First-principles data

crystal, space group, theory, calculated band gap [eV]
MgGa2SiAs4, I-42m, HSE06, 1.61
InVO4, P3121, r2SCAN, 3.66
monoclinic Ga2BiO5, Pc, HSE06+D3, 1.08
rhombohedral GaBiO3, R-3, DD-r2SCANH with spin-orbit coupling, 5.09